transition-state theory on ωB97M-V//r2SCAN+rVV10 predicts that the etch step (*Si)Si(OH)3 + H2O(g) → *SiH + Si(OH)4(g) (H2O breaking the last Si-Si back bond; once the site has reacted with 2 H2O) on Si(100)-(2×1), with one H on each dimer atom (1.18 nm² cell) (remark: r2SCAN+rVV10 missed its lab check on barriers; a higher saddle may lie on the way) has a log10 of the gas-surface reaction rate per open site in s⁻¹ at 1 Torr and 25 °C, gas phase as the initial state of -17.7, a log10 of the gas-surface reaction rate per open site in s⁻¹ at 1 Torr and 250 °C, gas phase as the initial state of -9.3, a log10 of the gas-surface reaction rate per open site in s⁻¹ at 1 Torr and 600 °C, gas phase as the initial state of -4.7, a log10 of the kinetic constant in s⁻¹ for the adsorbed molecule passing over the barrier at 25 °C of -13.6, a log10 of the kinetic constant in s⁻¹ for the adsorbed molecule passing over the barrier at 250 °C of -2.7 and a log10 of the kinetic constant in s⁻¹ for the adsorbed molecule passing over the barrier at 600 °C of 3.1.